Calculations on CoBaSO in Cmcm (spin polarization neglected) with DFT-PBE (remark: doubtful: it includes the strain energy of another functional's geometry) yield an E − E(FM start) of 289.6 meV per Co atom.